Computed values

1. CrVS₄ in P2/m: GGA-PBE density of states within about 0.2 eV of the Fermi energy 0.551 states/eV per atom, spin polarisation near the Fermi level -7.47 %, largest single-site spin moment (m_max) 2.393 Bohr magnetons